Calculated properties

Sr<sub>2</sub>ZrO<sub>4</sub> (Pbam, no. 55), electrons as charge carriers by HSE06 with spin–orbit coupling => highest power factor over relaxation time (300 K) 3.8 ×10¹⁰ W/(m K² s), highest power factor over relaxation time (600 K) 11 ×10¹⁰ W/(m K² s), highest power factor over relaxation time (900 K) 20 ×10¹⁰ W/(m K² s)
Sc3O3(PO4) (R3m), holes by r²SCAN with spin–orbit coupling => highest power factor over relaxation time (300 K) 19 ×10¹⁰ W/(m K² s), highest power factor over relaxation time (600 K) 28 ×10¹⁰ W/(m K² s), highest power factor over relaxation time (900 K) 27 ×10¹⁰ W/(m K² s)
Cu3VSe2S2 (Cmm2), electrons by r²SCAN with spin–orbit coupling (remark: The undoped crystal's own electrons and holes change the coefficient by 10 μV/K or more up to 10¹⁹ per cm³ at 900 K, and the second set's often at heavier doping and lower temperature too. Those values, of which some even have their sign reversed, hang on the gap, and on giving electrons and holes the same relaxation time. r2SCAN usually makes a gap too narrow. HSE06 gives these bands a gap of 1.77 eV) => highest power factor over relaxation time (300 K) 14 ×10¹⁰ W/(m K² s), highest power factor over relaxation time (600 K) 25 ×10¹⁰ W/(m K² s), highest power factor over relaxation time (900 K) 29 ×10¹⁰ W/(m K² s)
Ca<sub>2</sub>Hf<sub>3</sub>O<sub>8</sub> (C2/m, no. 12), electrons as charge carriers by HSE06 with spin–orbit coupling => highest power factor over relaxation time (300 K) 6.2 ×10¹⁰ W/(m K² s), highest power factor over relaxation time (600 K) 20 ×10¹⁰ W/(m K² s), highest power factor over relaxation time (900 K) 37 ×10¹⁰ W/(m K² s)
AgGa<sub>3</sub>As<sub>2</sub>Se<sub>2</sub> (P-4m2, no. 115), hole transport by r²SCAN with spin–orbit coupling (remark: The undoped crystal's own electrons and holes change the coefficient by 10 μV/K or more up to 10¹⁸ per cm³ at 600 K and up to 10¹⁹ at 900 K, and the second set's often at heavier doping and lower temperature too. Those values, of which some even have their sign reversed, hang on the gap, and on giving electrons and holes the same relaxation time. r2SCAN usually makes a gap too narrow. HSE06 gives these bands a gap of 0.87 eV) => highest power factor over relaxation time (300 K) 9.6 ×10¹⁰ W/(m K² s), highest power factor over relaxation time (600 K) 28 ×10¹⁰ W/(m K² s), highest power factor over relaxation time (900 K) 44 ×10¹⁰ W/(m K² s)
calcium zirconate (CaZrO<sub>3</sub>) (Cmcm, no. 63), electrons as charge carriers by HSE06 with spin–orbit coupling => highest power factor over relaxation time (with a coefficient of at least 100 microvolt per K, 600 K) 14 ×10¹⁰ W/(m K² s), highest power factor over relaxation time (with a coefficient of at least 100 microvolt per K, 900 K) 34 ×10¹⁰ W/(m K² s)
Ba<sub>2</sub>SnSbAs (P2<sub>1</sub>/m, no. 11), hole transport by r²SCAN with spin–orbit coupling (remark: The undoped crystal's own electrons and holes change the coefficient by 10 μV/K or more up to 10¹⁹ per cm³ at 300 K, up to 10²⁰ at 600 K and up to 10²⁰ at 900 K, and the second set's often at heavier doping and lower temperature too. Those values, of which some even have their sign reversed, hang on the gap, and on giving electrons and holes the same relaxation time. r2SCAN usually makes a gap too narrow. HSE06 gives these bands a gap of 0.28 eV) => highest power factor over relaxation time (300 K) 3.6 ×10¹⁰ W/(m K² s), highest power factor over relaxation time (600 K) 8.2 ×10¹⁰ W/(m K² s), highest power factor over relaxation time (900 K) 11 ×10¹⁰ W/(m K² s)
ScIr<sub>3</sub>Si<sub>7</sub> (R-3c, no. 167), hole transport by r²SCAN with spin–orbit coupling (remark: The undoped crystal's own electrons and holes change the coefficient by 10 μV/K or more up to 10²⁰ per cm³ at 300 K, up to 10²⁰ at 600 K and up to 10²⁰ at 900 K, and the second set's often at heavier doping and lower temperature too. Those values, of which some even have their sign reversed, hang on the overlap, and on giving electrons and holes the same relaxation time. HSE06 gives these bands no gap) => highest power factor over relaxation time (300 K) 2.0 ×10¹⁰ W/(m K² s), highest power factor over relaxation time (600 K) 6.7 ×10¹⁰ W/(m K² s), highest power factor over relaxation time (900 K) 13 ×10¹⁰ W/(m K² s)